DFT results

According to DFT (r2SCAN), a dilute As solute in V5Ga2C3 (R-3m) has a solution energy of As on the C site of 3.41 eV, a ΔH_sol(As on C site) at saturation of 4.15 eV and an As_C defect relaxation volume ΔV_rel of 13.1 Å³.